DFT results

crystal, symmetry, theory, result
CoMnS, P-43m, revPBE, magnetization M 1.2 μ_B/atom
Ga4C3, R-3m, PET-OMAD-S (machine-learned potential), heat of formation 0.5 eV per atom
BeSc3PS4, P-43m, DFT (PBE), lowest Γ-point phonon frequency excluding acoustic modes (imaginary reported as negative) 111.3 cm-1; average high-frequency dielectric constant 9.989
SnPtS2Se2, P3m1, PBE0@PBE, calculated Eg (direct) 2.190 eV